Within SevenNet-l3i5 (machine-learned potential), Fe3CoPdNi [Cm] is found to have a volume of 12.3 Å³ per atom.

Within HSE06, Te2MoO9 [Cmmm] is found to have a calculated band gap of 1.30 eV.

HfPtS4 [P2/m] (+1.6% equibiaxial strain in (001), other strain components zero) was studied in PBE0+D3(BJ) (remark: doubtful: it includes the strain energy of another functional's geometry), where its energy relative to the unstrained cell equals 6.793 meV/atom.

Within r2SCAN, CoVSi2 [P21] (remark: doubtful: it includes the strain energy of another functional's geometry) is found to have a formation energy of -0.38 eV per atom.